DFT results

Crystal & Space group & Case & Functional & Result \\
\hline
Al4PAs3 & Pmm2 & -1.5% uniaxial strain along [001] & PBEsol & energy relative to the unstrained cell 1.151 meV/atom; uniaxial stress, positive in tension -1.060 GPa \\
Mg3O5Sr2 & Immm, no. 71 & under uniaxial strain of +0.8% in the [001] direction & r²SCAN & energy relative to the unstrained cell 0.499 meV/atom; uniaxial stress, positive in tension 1.535 GPa \\
CdGa4Bi4Te & R3m & +1.5% biaxial strain in the (11-20) plane & HISS+SOC & energy relative to the unstrained cell 4.255 meV/atom; mean in-plane stress, positive in tension 1.357 GPa \\
Ge2Si & I41/amd, no. 141 & (110) biaxial strain, ε = -1% & r²SCAN & energy relative to the unstrained cell 2.336 meV/atom; mean in-plane stress, positive in tension -1.620 GPa \\
AlB4N5 & Imm2, no. 44 & (001) biaxial strain, ε = +1% & r²SCAN & energy relative to the unstrained cell 2.660 meV/atom; mean in-plane stress, positive in tension 6.734 GPa \\
rock-salt scandium monosulfide & Fm-3m, no. 225 & under uniaxial strain of -2.25% in the [001] direction & PET-MAD-S 1.6 (machine-learned potential) & energy relative to the unstrained cell 7.142 meV/atom; uniaxial stress, positive in tension -5.982 GPa \\
LuO4W & P2/c, no. 13 & (010) biaxial strain, ε = +1.6% & MACE-MPA-0 (machine-learned potential) & energy relative to the unstrained cell 4.932 meV/atom; mean in-plane stress, positive in tension 4.106 GPa \\
WMoS4 & P-6m2 & -3% uniaxial strain along [11-20] & PET-OMAD-S+D3(BJ) (machine-learned potential) & energy relative to the unstrained cell 11.30 meV/atom; uniaxial stress, positive in tension -7.592 GPa \\
TiF (titanium monofluoride) & R-3m, no. 166 & (0001) biaxial strain, ε = +2% & HSE06+D3(BJ) & energy relative to the unstrained cell 9.602 meV/atom; mean in-plane stress, positive in tension 6.030 GPa \\
rock-salt sodium bromide & Fm-3m, no. 225 & +1.12% shear deformation between [110] and [001] & r2SCAN+D3(BJ)-ATM & energy relative to the unstrained cell 0.111 meV/atom; shear stress 0.124 GPa \\
BGa3P4 & P-4m2, no. 115 & (001) biaxial strain, ε = +0.75% & rSCAN & energy relative to the unstrained cell 1.213 meV/atom; mean in-plane stress, positive in tension 1.469 GPa \\
delafossite AgInO2 & R-3m & -1% uniaxial strain along [11-20] & mBEEF & energy relative to the unstrained cell 0.934 meV/atom; uniaxial stress, positive in tension -1.435 GPa \\
CuHgNaSe4Sn & I-4, no. 82 & (110) biaxial strain, ε = -2.4% & r2SCAN+rVV10 & energy relative to the unstrained cell 7.563 meV/atom; mean in-plane stress, positive in tension -1.854 GPa \\
GeSb2Sc2Te7 & P-3m1, no. 164 & (0001) biaxial strain, ε = +1% & rVV10 & energy relative to the unstrained cell 1.414 meV/atom; mean in-plane stress, positive in tension 0.701 GPa \\
zinc-blende CdSe & F-43m & -1.6% uniaxial strain along [111] & r²SCAN & energy relative to the unstrained cell 1.484 meV/atom; uniaxial stress, positive in tension -0.924 GPa \\
stannite CuInMn2Se4 & - & biaxially strained by -2.25% in the (001) plane, cell otherwise fixed & SevenNet-0 (machine-learned potential) & energy relative to the unstrained cell 7.999 meV/atom; mean in-plane stress, positive in tension -2.279 GPa \\
Al2N5Sc2Y & R3m, no. 160 & (0001) biaxial strain, ε = +1.5% & PBEsol & energy relative to the unstrained cell 7.125 meV/atom; mean in-plane stress, positive in tension 6.980 GPa \\
AlGa2N2P & Imm2, no. 44 & (100) biaxial strain, ε = +1% & r2SCAN+D4 & energy relative to the unstrained cell 2.815 meV/atom; mean in-plane stress, positive in tension 3.401 GPa \\
YAlO3 & P3m1 & -3% biaxial strain in the (0001) plane & PBEsol & energy relative to the unstrained cell 21.12 meV/atom; mean in-plane stress, positive in tension -9.692 GPa \\
ordered InSe0.75S0.25 & R3m, no. 160 & (0001) biaxial strain, ε = +1% & r2SCAN+D3(BJ) & energy relative to the unstrained cell 1.564 meV/atom; mean in-plane stress, positive in tension 0.856 GPa \\
Mg2CdO3 & P-3m1 & +1.6% biaxial strain in the (10-10) plane, other dimensions held & PET-MAD-S 1.6 (machine-learned potential) & energy relative to the unstrained cell 5.974 meV/atom; mean in-plane stress, positive in tension 5.488 GPa \\
ordered Zn0.5Mg0.5Se0.25Te0.75 & R3m, no. 160 & under uniaxial strain of +2% in the [11-20] direction & r²SCAN & energy relative to the unstrained cell 1.947 meV/atom; uniaxial stress, positive in tension 1.053 GPa \\
ordered In0.6Ga0.4P0.6As0.4 & Imm2, no. 44 & (001) biaxial strain, ε = +2% & MACE-MPA-0+D3(BJ) (machine-learned potential) & energy relative to the unstrained cell 4.564 meV/atom; mean in-plane stress, positive in tension 1.428 GPa \\
SrLa2S2F4 & I4/mmm & +1% biaxial strain in the (001) plane & AM05 & energy relative to the unstrained cell 1.356 meV/atom; mean in-plane stress, positive in tension 1.438 GPa \\